Task: estimate the DFT (r2SCAN) result for a neutral Ni-on-Co antisite (next to 11 Co and 1 Ni) in Co8Ni (I4/mmm) (27-atom cell).
Answer: D(E) averaged from about 0.4 eV below to about 0.4 eV above E$_{F}$ 0.868 states/eV per atom, electron spin polarization in an energy window around E$_{F}$ -68.16 %, total magnetic moment per cell 45.91 μ_B and largest single-site spin moment (m$_{max}$) 1.978 μ_B

Task: estimate the DFT-PBEsol result for CaMo6S8 (R-3).
Answer: D(E) averaged from about 0.4 eV below to about 0.4 eV above E$_{F}$ 0.517 states/eV per atom

Task: estimate the rev-vdW-DF2 result for Ga incorporated on the B sublattice in Sr$_{2}$Pt$_{6}$BSb (R$\bar{3}$m) (substituted fraction x = 1/4).
Answer: D(E) averaged from about 0.4 eV below to about 0.4 eV above E$_{F}$ 0.439 states/eV per atom

Task: estimate the r2SCAN+rVV10 result for Se incorporated on the Te sublattice (6-fold site) in delta-Sb$_{2}$Te (substituted fraction x = 1/12) (remark: doubtful).
Answer: D(E) averaged from about 0.4 eV below to about 0.4 eV above E$_{F}$ 0.141 states/eV per atom

Q: What does OFR2 give for a neutral Hf-on-Nb antisite defect in HfNb$_{2}$IrO$_{8}$ (Cmmm) (calculated in a cell of 24 atoms)?
A: The D(E) averaged from about 0.4 eV below to about 0.4 eV above E$_{F}$ is 0.100 states/eV per atom.

Task: estimate the TM result for Mg7Ga4 (P-6m2).
Answer: D(E) averaged from about 0.4 eV below to about 0.4 eV above E$_{F}$ 0.320 states/eV per atom

Q: What does hybrid DFT (HSE06) give for Cu incorporated on the Ru sublattice (8-fold site) in Ru$_{2}$RhCoAl$_{4}$ (R3m) (substituted fraction x = 1/8) (remark: doubtful: the cells may be in different spin or electronic states, so their differences needn't come from the stated change)?
A: The D(E) averaged from about 0.4 eV below to about 0.4 eV above E$_{F}$ is 0.157 states/eV per atom.

Task: estimate the DFT (LDA) result for CrAu$_{12}$Ag$_{3}$ (P4/mmm).
Answer: D(E) averaged from about 0.4 eV below to about 0.4 eV above E$_{F}$ 0.352 states/eV per atom, electron spin polarization in an energy window around E$_{F}$ 8.68 % and largest single-site spin moment (m$_{max}$) 3.608 μ_B

Q: What does MS-B86bl give for Na incorporated on the Mo sublattice (site 1 of 2) in MoN (P6$_{3}$/mmc) (25% Na-doped)?
A: The D(E) averaged from about 0.4 eV below to about 0.4 eV above E$_{F}$ is 0.180 states/eV per atom.

Q: What does hybrid DFT (HSE06) give for Cd substituting for Al (9-fold site) in PdAl5 (I4/mcm) (1 in 40)?
A: The D(E) averaged from about 0.4 eV below to about 0.4 eV above E$_{F}$ is 0.229 states/eV per atom.

Task: estimate the TPSS result for BaSrCaTaO$_{6}$ (Cm).
Answer: D(E) averaged from about 0.4 eV below to about 0.4 eV above E$_{F}$ 0.881 states/eV per atom

Q: What does DFT-PBEsol give for B incorporated on the C sublattice (6-fold site) in Al$_{8}$C$_{3}$N$_{4}$ (R$\bar{3}$m) (16.7% B-doped)?
A: The D(E) averaged from about 0.4 eV below to about 0.4 eV above E$_{F}$ is 0.110 states/eV per atom.

Task: estimate the r2SCAN+rVV10 result for Ti$_{2}$Ir$_{2}$Co$_{2}$ZnGa (P$\bar{4}$m2).
Answer: D(E) averaged from about 0.4 eV below to about 0.4 eV above E$_{F}$ 0.349 states/eV per atom, electron spin polarization in an energy window around E$_{F}$ 49.92 % and largest single-site spin moment (m$_{max}$) 1.112 μ_B

Q: What does DFT-PBEsol give for a neutral Rh-on-Co antisite defect in Rh$_{2}$CoAl$_{4}$ (P4/mmm) (calculated in a cell of 28 atoms)?
A: The D(E) averaged from about 0.4 eV below to about 0.4 eV above E$_{F}$ is 0.438 states/eV per atom.

Task: estimate the DFT-PBEsol result for Ag substituting for Ru in hcp Ru (P63/mmc) (4.17% Ag).
Answer: D(E) averaged from about 0.4 eV below to about 0.4 eV above E$_{F}$ 0.864 states/eV per atom

Task: estimate the vdW-DF3-opt1 result for a neutral Ir monovacancy in Ru$_{2}$IrCuAl$_{4}$ (P4/mmm) (calculated in a cell of 32 atoms).
Answer: D(E) averaged from about 0.4 eV below to about 0.4 eV above E$_{F}$ 0.309 states/eV per atom

Q: What does DFT (r2SCAN) give for RbAgBr3 (I4/m)?
A: The D(E) averaged from about 0.4 eV below to about 0.4 eV above E$_{F}$ is 0.236 states/eV per atom.

Q: What does HISS give for MoPtNi$_{4}$ (F$\bar{4}$3m)?
A: The D(E) averaged from about 0.4 eV below to about 0.4 eV above E$_{F}$ is 0.602 states/eV per atom.

Q: What does DFT (r2SCAN) give for Zr incorporated on the Sc sublattice in Sc$_{2}$Co$_{3}$Ga (R$\bar{3}$m) (substituted fraction x = 1/8)?
A: The D(E) averaged from about 0.4 eV below to about 0.4 eV above E$_{F}$ is 1.161 states/eV per atom.

Q: What does DFT (r2SCAN) give for a neutral Ti-on-Ge antisite defect in Ti$_{3}$Mo$_{3}$Ge$_{2}$Si (P31m) (calculated in a cell of 27 atoms)?
A: The D(E) averaged from about 0.4 eV below to about 0.4 eV above E$_{F}$ is 0.723 states/eV per atom.

Q: What does r2SCAN-L give for Zr2Nb9 (C2/m)?
A: The D(E) averaged from about 0.4 eV below to about 0.4 eV above E$_{F}$ is 1.358 states/eV per atom.

Q: What does DFT-PBEsol give for a neutral Al monovacancy (next to 5 Al, 8 Cu and 1 Ti) in TiCu$_{7}$Al$_{5}$ (C2) (calculated in a cell of 26 atoms)?
A: The D(E) averaged from about 0.4 eV below to about 0.4 eV above E$_{F}$ is 0.454 states/eV per atom.

Q: What does rVV10 give for HfTaSe (P4/nmm)?
A: The D(E) averaged from about 0.4 eV below to about 0.4 eV above E$_{F}$ is 0.604 states/eV per atom.

Task: estimate the DFT (r2SCAN) result for P incorporated on the C sublattice (next to 1 Al) in Y$_{5}$Al$_{3}$C$_{4}$ (P4/mbm) (substituted fraction x = 1/16).
Answer: D(E) averaged from about 0.4 eV below to about 0.4 eV above E$_{F}$ 0.275 states/eV per atom